DFT results

Compound & Space group & System & Theory & Remark & Result \\
\hline
TaNbAu$_{10}$ & C2/m, monoclinic & - & DFT-HSE06 & - & E$_{f}$ 0.1 eV/atom \\
TiS & Cmcm, orthorhombic & - & DFT-PBEsol & - & density of states within about 0.4 eV of the Fermi energy 0.558 states/eV per atom; frequency of the highest optical mode at Γ in the computed cell 391.4 1/cm \\
MgB$_{2}$GeN$_{4}$ & I$\bar{4}$2m, tetragonal & external pressure of 16 GPa & M06-2X & - & theoretical energy gap 7.4 eV \\
L21 TiCu$_{2}$Al & - & (110) plane strained biaxially by +2% & PET-OMAD-S (machine-learned potential) & - & strain energy per atom 7.787 meV/atom; mean in-plane stress σ$_{∥}$ (positive = tensile) 4.539 GPa \\
TlGaPAs & R3m & on the lattice of InGaPAs & DFT-r2SCAN & - & average distance from each atom to its closest neighbor 2.440 Å; average nearest-neighbor distance at the 4-coordinate Tl site 2.581 Å \\
TiPtGe & P-62m & - & PET-MAD-S 1.6 (machine-learned potential) & - & E$_{f}$ -0.8 eV/atom \\
ZnPb$_{5}$Se$_{6}$ & C2/m, monoclinic & - & DFT-r2SCAN & - & theoretical energy gap 1.0 eV \\
Ca$_{3}$Sn$_{2}$PbTe$_{6}$ & C2/m, monoclinic & - & optB86b-vdW & doubtful: it includes the strain energy of another functional's geometry & E$_{f}$ -1.0 eV/atom \\
In$_{3}$GaP$_{3}$As & Cm, monoclinic & (001) plane strained biaxially by -1.2% & PET-MAD-S 1.6 (machine-learned potential) & - & mean atomic volume 25 Å³ per atom \\
Cu$_{10}$SnGe & C2/m, monoclinic & external pressure of 6 GPa & DFT-r2SCAN & without LO-TO splitting & highest phonon wavenumber at q = 0 (without LO–TO splitting) 261 1/cm \\
Ta$_{2}$NbCN$_{2}$ & Imm2, orthorhombic & - & DFT-r2SCAN & - & mean atomic volume 12 Å³ per atom \\
In$_{3}$AlP$_{3}$As & Cm, monoclinic & - & DFT-r2SCAN & - & average nearest-neighbor distance at the 4-coordinate As site 2.597 Å \\